First-principles data

When C15H9NO3 (P-1) is calculated with HSE06, the computed band gap is 3.19 eV.